We ran r2SCAN on r2SCAN+rVV10 geometries on an unsupported (101) nanosheet comprising 6 cationic layers of t-HfO2 (P42/nmc) (indexed on a 3.6 × 3.6 × 5.2 Å cell, bare, doped with 1 Mg for Hf and 1 O vacancy per 45 Å² cell, dopants in the outermost cation layer) (remark: not checked against measurements; includes the doped film's leaving its phase) and found that its solution energy (taking up rock-salt MgO and giving off monoclinic HfO2) is -1.1 eV per Mg and its Δ(E_vac,near − E_vac,far) on doping (faces near to and far from the dopants) is 2.03 eV.